DFT results

| Formula | Symmetry | Method | Volume [Å³/atom] |
|---|---|---|---|
| ordered MoSe$_{0.5}$Te$_{1.5}$ | Imm2, no. 44 | rev-vdW-DF2 | 24 |
| NbMoPt6 | P-6m2 | DFT-PBEsol | 15 |
| TaNbN2 | Pmma | DFT (r2SCAN) | 11 |
| scandium ruthenium phosphide ScRuP | P$\bar{6}$2m, no. 189 | DFT-PBE | 15 |